stannite-type SnHgCu2Se4, (001) slab, slab: large; RPBE; DFT-RPBE adsorption energy E_ads of H 0.757 eV
TiReSi [P-62m]; r²SCAN; net spin moment 0.00 Bohr magnetons per atom
BiSbS3 [Pnma], (201) surface; r²SCAN+D4; surface energy σ 0.31 J/m^2
tetragonal intermetallic Sc4Ir3Zn [I4/mmm, No. 139], (101) slab; r²SCAN; surface energy σ 1.73 J/m^2
trigonal ZnGeTeO6 [P312, No. 149]; r²SCAN; density 6.19 g/cm³; decomposition energy (negative if stable) 9 meV/atom; E_coh per atom 4.17 eV per atom
Bi2O2Se [I4/mmm]; r²SCAN+rVV10; elongation of the Wulff shape 1; flatness of the equilibrium crystal shape 1.075; Wulff area fraction of the main facet family 31 %; weighted surface energy of the Wulff shape 0.68 J/m^2; E_form (5 nm NP) -1.020 eV per atom; equilibrium morphology sphericity 0.97
orthorhombic Sc4AsTe3 [Cmmm, No. 65]; GGA-PBEsol; cell volume per atom 23.4 Å³ per atom
La3SmFe4O12 [Pm], neutral O vacancy, O-rich; r²SCAN+U; defect formation energy 4.79 eV
cubic Cs2AgNdBr6 (cesium silver neodymium bromide) [Fm-3m, No. 225]; HSEsol (remark: 4f levels left out); theoretical smallest direct gap 4.72 eV
tetragonal CrPtSbO6 [P4_2nm, No. 102], (110) slab; r²SCAN; surface energy σ 1.30 J/m^2
monoclinic ZnInGaO4 (zinc indium gallium oxide) [C2/m, No. 12], temperature: 300, carriers: electrons, doping: 19; r²SCAN's bands with HSE06's correction to the gap (with spin-orbit coupling); theoretical band gap with SOC 3.06 eV [measured: ZnInGaO4 (R-3m): band gap = 3.5 eV (single crystal)]
monoclinic intermetallic Ir3Al5 [C2/c, No. 15]; r²SCAN; bulk modulus B 171 GPa
PKU-5 (Al4B6O15); r²SCAN; E_f -2.88 eV per atom
TmCuW2O8 [P2/c]; DD-r²SCANH (remark: 4f levels left out); energy by which the lowest direct gap exceeds the band gap with the DD-r2SCANH functional 0.18 eV
monoclinic Gd3B2O6F3 [C2/c, No. 15]; r²SCAN+U ΔSCF, scaled to measurement; estimated position of the lowest-energy 4f–5d absorption of trivalent cerium 4.21 eV
tetragonal TiAl2Si (titanium aluminum silicide) [I4/mmm, No. 139]; r²SCAN; modulus of elasticity in shear 93 GPa; Young's modulus E 223 GPa